Simulation summary

[r2SCAN] half-Heusler TaPtGa, 300 K: κ_lat = 29 W m-1 K-1, κ_lat without phonon-isotope scattering = 30 W m-1 K-1, lattice thermal conductivity of a polycrystal with 100 nm grains = 15 W m-1 K-1, lattice thermal diffusivity (D_lat) = 14 mm²/s, CV/V = 2.17 MJ/(m³ K), heat-capacity-weighted anharmonic phonon linewidth as a percentage of frequency = 0.26
[r2SCAN+rVV10] Ag3NbTe2Se2 (Cmm2, orthorhombic), 600 K: κph ∥ a = 0.81 W m-1 K-1, lattice thermal conductivity κl in the b direction = 0.87 W m-1 K-1, lattice thermal conductivity κl in the c direction = 0.85 W m-1 K-1